Simulation summary

hydroxylated monoclinic HfO2(-111) surface (2.3 terminal OH/nm², 2.3 bridging OH/nm²), surface Hf atom (bonded to 6 O and H; 1.6 Å below the adsorbate-free surface's top heavy atom; one of 2 alike) beside intact adsorbed Si2H6, adsorbate coverage of 0.76 per nm² | HSE06 ΔSCF on r2SCAN+rVV10 geometries (remark: its lab check passed, but had no case like this; its calibration, in a metal, may not carry over; less sure for a transition metal in a compound) | Hf 4f7/2 BE (vs. E_vac of the adsorbate-free surface, one-point calibration to experiment): 21.33 eV